{"formula": "H grain-boundary diffusion in the Σ = 11 (113)[1-10] symmetric tilt GB of FCC Cu", "xc": "DFT (PBEsol)", "remark": "the same calculation in r2SCAN missed its lab check", "energy of the segregated solute minus that at its most stable site in bulk Cu [eV]": -0.10}